Calculated properties

We ran r2SCAN+rVV10 on YCuAlP [P2₁/m, No. 11] and found that its E_form is -1.00 eV per atom. When NbAuSn₂ [P1̄, No. 2] is calculated with the learned potential PET-MAD, at its own relaxed structure and not DFT's, the MLIP-relaxed volume is 24.01 Å³ per atom, the ML-potential energy of formation for structures optimised with the same potential is -0.013 eV per atom and the MLIP energy above competing phases (MLIP-relaxed structures) is 132 meV atom⁻¹. When TcMn₂Fe [Pmmm, No. 47] is calculated with r2SCAN, the compression modulus is 135 GPa. When Ba₂ScCrN₄ [Pca2₁, No. 29] is calculated with r2SCAN, the V/N is 17.0 Å³ per atom. We ran PBEsol on Ni₉Ge [P4/m, No. 83] and found that its total magnetic moment per atom is 0.32 Bohr magnetons per atom. When YSiB [P-6m2] is calculated with r2SCAN, the mass per unit volume is 4.69 g/cm³, the cohesive energy (E_coh) is 5.71 eV per atom and the total density of states (TDOS) at EF is 0.16 per eV per atom. We ran r2SCAN on Ca3MnGe4As2 [P-3m1] and found that its shear modulus is 31 GPa and its elastic modulus is 78 GPa. When ZrMn₃Sb₈ [R3̄, No. 148] is calculated with r2SCAN, the shear modulus is 20 GPa and the elastic modulus is 53 GPa.